{"compound": "Y8As4S3", "space_group": "C2/m, #12", "method": "DFT (r2SCAN)", "average Y Bader charge [e]": 1.62, "average As Bader charge [e]": -1.99, "average S Bader charge [e]": -1.66}
{"compound": "WMo2Fe", "space_group": "Cmmm", "method": "DFT (r2SCAN)", "width of the photon-energy range with hyperbolic dispersion [eV]": 0.00, "interband ε_2 averaged over 800–2500 nm": 54}
{"compound": "barium rhodium oxide (BaRhO3)", "space_group": "P63/mmc, #194", "method": "DFT (r2SCAN)", "d_NN(Rh–O) [Å]": 2.00, "d_NN(Ba–O) [Å]": 2.88}
{"compound": "Dion–Jacobson Nb3Sr2RbO10", "method": "hybrid DFT (HSE06)", "computed minimum vertical gap between the valence and conduction bands [eV]": 3.35, "computed band-gap energy (incl. SOC) [eV]": 2.91}